Simulation summary

Task: estimate the rev-vdW-DF2 result for HF/Si-terminated Mo3Si(110) with an F precoverage of 14.8 nm⁻² (in-plane cell area 1.35 nm²) (remark: the surface itself rearranges; the layer rearranges into a lower form than its reference; may include a further rebuilding of the surface).
Answer: fluorine–hydrogen bond length in the adsorbate 0.94 Å